crystal	symmetry	system	functional	calculated bandgap [eV]	experiment
Li2 N2 Th1	P3̄	-	r²SCAN+rVV10	2.56	-
N11 Si6 Y3	P4bm	-	GFN1-xTB (tight binding)	0.52	-
TiNbN2	P4/mmm	-1.6% biaxial strain in the (001) plane	optB86b-vdW	0.00	-
Al1 Bi2 O6 Sc1	R3	+1% equibiaxial strain in (0001)	HSE06	4.17	-
1T-SnSe₂	-	-0.5% equibiaxial strain in (0001)	HSE06@PBE	0.94	unstrained SnSe2 (P-3m1): band gap = 1.02 eV
As4 B1 In4 P1	I4mm	-	rSCAN	0.00	-
cubic Na₂WO₄	-	-	LDA	4.70	-
ZrSn3S7Se	-	sheet	AM05	0.55	-